Computed values

MACE-MPA-0 (machine-learned potential) run on WCo₅ [Cmmm] finished: bulk modulus = 223 GPa